DFT results

Q: What does DFT-PBEsol give for InN (P63/mmc, no. 194)?
A: The bulk modulus is 168 GPa.
In experiments on InN (wurtzite, P63mc), the bulk modulus is 139 GPa (from measured elastic constants).

Task: estimate the MACE-MPA-0 (machine-learned potential) result for CuLaRbO3 (Imm2, no. 44) (remark: without LO-TO splitting).
Answer: highest zone-center phonon 504 cm-1

Q: What does MACE-MPA-0 (machine-learned potential) give for fluorite-type CoSi2 (Fm-3m) (+3% uniaxial strain along [110], other dimensions held) (remark: without LO-TO splitting)?
A: The highest zone-center phonon is 308 cm-1.

Task: estimate the PBE0 result for Pb2ZrTiO6 (P4/mmm).
Answer: computed band gap 4.1 eV